Simulation summary

1T-CrTe2, 2D sheet, 1 layer
functional: DFT (PBE)
calculated energy gap: 0.00 eV